Simulation summary

Q: What does r²SCAN give for Zn2MgCaSr2N4 (space group Amm2)?
A: The volume is 17 Å³ per atom.